First-principles data

Formula  Symmetry  System  Method  Remark  Result
InGaZnO4 (amorphous)  -  In atom (bonded to 5 O; 2.63 Å from the defect) at an O vacancy holding two H (charge 0; as one H on metal and a hydroxyl; the missing O was bonded to 3 In; nearest metals In at 2.0 Å, In at 2.1 Å, In at 2.3 Å, Zn at 3.0 Å and Zn at 3.2 Å)  r2SCAN  such values missed their lab check, which had only other elements; a learned potential made the glass; it may ionize in a larger cell; includes a lasting rearrangement of the glass; the sign means little, as η is near 1  ¹¹⁵In C_Q -221 MHz; electric-field-gradient (EFG) asymmetry η 1
single Cr atom on unsupported 1H-phase MoSe2 monolayer with a Mo vacancy and three of the Se atoms bonded to it also missing, cut from the upper face  -  -  HSE06+rVV10 on r2SCAN+rVV10 geometries  not checked against measurements; leaving the opening costs more  penetration barrier from above, relative to the landing site 0.78 eV; crossing barrier from the lower face to the upper face, with the landed adatom as initial state 0.78 eV
amorphous HfO2 with 6.7 OH per nm²  -  reaction Ru(tmm)(CO)3 → Ru(tmm)(CO)2* + CO (Ru(tmm)(CO)3 = tricarbonyl(trimethylenemethane)ruthenium) at a full inhibitor layer of acetylacetone (enol) (bound by Hacac + OH* → C5H7O2* + H2O; 3.3 per nm²), less one molecule per cell,, 1.19 nm² cell  HSE06-D3(BJ)//r2SCAN+rVV10  not checked against measurements; one patch of a glass that a learned potential made  reaction energy with the products still adsorbed, referenced to the separated reactants 1.26 eV; energy of the separated products relative to the separated reactants 1.08 eV
clean rhodium (111) surface  -  MoCl5 adsorbed, slab cell with a surface area of 0.99 nm²  r2SCAN+rVV10  r2SCAN+rVV10's magnetism here may be an artefact  shortest distance from the molecule's Mo to the surface's Rh 2.43 angstrom; shortest distance from the molecule's Cl to the surface's Rh 2.36 angstrom; maximum adsorption-induced Mo–Cl bond stretching in the molecule 16 %; net Bader charge of the adsorbed molecule -0.73 e
amorphous Si3N4 surface terminated with 4.3 NH2 and 4.3 NH per nm²  -  etch step (*N)3SiF + HF(g) → (*N)2SiF2 + *NH (HF breaking the Si-N back bond), Si center, neighbors before reaction F (1.61 Å), N (1.74 Å), N (1.74 Å) and N (1.75 Å), scission of the 1.75 Å bond, 1.16 nm² cell  r2SCAN+rVV10  its edge-sharing tetrahedra may be unusually reactive; one patch of a glass that a learned potential made; one site of one small amorphous model; the surface is metastable, as it has a lower form  zero-point energy difference, product minus isolated reactants 0.16 eV
arsenic dangling bond with two Ga back-bond neighbors near the interface between Al2O3 and As-terminated GaAs(001)  -  0.7 Å into the GaAs from interface 1, the upper As-terminated (001) face of GaAs against Al2O3, total charge 0, reaction: As• + H2 → As-H + H  r2SCAN  one path at one site in one model; a route with other bond changes is lower; the released atom ends up bonded, not free; not checked against measurements  Ea (forward) 0.45 eV
gaseous SiF2⁻  -  doublet, anion of: silicon difluoride  ωB97X-D3(BJ)  -  r(Si-F) (center to ligand) 1.684 angstrom; angle F-Si-F 97 deg
methylated amorphous SiO2 (a model of SiOCH), with 2.8 Si-CH3 and 1.4 OH per nm²  -  reaction O-H* + Zr(NMe2)4 → O-Zr(NMe2)3* + HNMe2 (Zr(NMe2)4 = tetrakis(dimethylamido)zirconium), 1.45 nm² cell  ωB97M-V//r2SCAN+rVV10  not checked against measurements; one patch of a glass that a learned potential made; the slab may have a lower form  reaction energy with the products still adsorbed, referenced to the separated reactants -2.51 eV; energy of the separated products relative to the separated reactants -1.71 eV; energy of desorption of the volatile product 0.80 eV
zinc-blende Ge0.5Si0.5  #216  boron replacing silicon (BSi), ordered structure, -1 charge state, defect concentration 1×10²⁰ cm⁻³, electron-phonon scattering neglected  r2SCAN + T-matrix and Boltzmann transport  this method missed its lab check on dopants that give free carriers; the real, disordered material conducts heat much less well  lattice thermal conductivity at 300 K with a boundary scattering length of 20 nm 9.21 W/m-K; lattice thermal conductivity at 300 K with a boundary scattering length of 100 nm 23.0 W/m-K; lattice thermal conductivity at 300 K with a boundary scattering length of 1000 nm 54.6 W/m-K
polar Pca2₁ phase of HfO2 with 6.25 cat.% Ca and 6.25 cat.% Mo  -  σ = 0, one Hf28Ca2Mo2O64 SQS supercell, coherent polarization reversal with polar/spacer layer exchange  LDA  not checked against measurements; the band's highest image may be no saddle; another path to the same state is lower  ferroelectric switching energy barrier 110.1 meV per formula unit
intermediate minimum along the reaction coordinate for Ga–O scission by H3PO4 in the water-solvated Ga2O3 model cluster Ga(OH)2(H2O)-OGa(OH)2(H2O)  -  3 further explicit waters, etchant at 1 mol/L, a path on which the metal first binds the new group; at this point: with the bond whole and a new group other than water on the metal  ωB97M-V/SMD//B3LYP-D4  -  Ga-O Wiberg bond order (bond to the leaving group) 0.42; intrinsic atomic orbital (IAO) charge on the Ga center 1.36 e; leaving O atom charge (IAO) -0.81 e
hydrogenated amorphous silicon carbide (SiC:H) with 42% H (modelled as Si40C44H60)  -  reaction Si-H + H2 → Si-H + H2 of one molecule with one Si-H bond, at one 1.47 Å bond picked for a low transition state, with the attacked Si bonded to 1 H and 3 C, and the leaving H to 1 Si, with the molecule beside it, before it reacts  r2SCAN+rVV10  the glass is a bond-switching model  Bader charge on the attacked Si atom 2.72 e; net Bader charge on the departing H -0.67 e; atoms-in-molecules (AIM) net charge of the molecule's attacking hydrogen 0.00 e; QTAIM charge of the transferred H atom -0.01 e
the reaction Ir(hfac)(CO)2* + O* → Ir(hfac)(CO)* + CO2* on Ir(111)  -  hfac: hexafluoroacetylacetonate  harmonic transition-state theory on r2SCAN+rVV10//rev-vdW-DF2  the same calculation in rev-vdW-DF2 missed its lab check on barriers  log10 of the forward reaction rate per site in s⁻¹ at unit coverages and 200 °C -4.1; log10 of the forward reaction rate per site in s⁻¹ at unit coverages and 300 °C -1.1; log10 of the forward reaction rate per site in s⁻¹ at unit coverages and 400 °C 1.0; log10 kb (s⁻¹ per site, unit coverages) at 300 °C 3.3
(2×1)-reconstructed Si(100) carrying one H on every dimer atom  -  etch step (*Ge)(*Si)(*SiH)SiH + HCl(g) → (*Si)(*SiH)SiHCl + *GeH (HCl breaking the Si-Ge back bond; Ge in place of one of the site's Si neighbours), A = 1.18 nm² per surface cell  transition-state theory on ωB97M-V//r2SCAN+rVV10 with a CCSD(T) cluster correction  r2SCAN+rVV10 missed its lab check on barriers; a lower path may exist  log10 of the pseudo-first-order rate constant in s⁻¹ per free site, from the gas at 1 Torr and 25 °C -20.7; log10 of the pseudo-first-order rate constant in s⁻¹ per free site, from the gas at 1 Torr and 250 °C -10.5; log10 of the pseudo-first-order rate constant in s⁻¹ per free site, from the gas at 1 Torr and 600 °C -4.9; log10 of the kinetic constant in s⁻¹ for the adsorbed molecule passing over the barrier at 25 °C -14.3; log10 of the kinetic constant in s⁻¹ for the adsorbed molecule passing over the barrier at 250 °C -3.0
polar Pca2₁ phase of Hf0.5Zr0.5O2 with 6.25 cat.% Al and compensating vacancies on 1.56% of O sites  -  (001)-oriented film at -1% biaxial strain, single Hf15Zr15Al2O63 special quasirandom structure  LDA  not checked against measurements  mean static relative permittivity at constant strain 23.9; static dielectric constant normal to the film at fixed strain 27.5; mean electronic dielectric constant 5.22; ε11^S (static, a = long axis) 19.9; εb at fixed strain (static) 24.3; εc at fixed strain (static, polar axis) 27.5
LaNi2Sn2  I4/mmm  r2SCAN structure  HSE06  -  ⟨vF⟩ 7.21 ×10⁵ m/s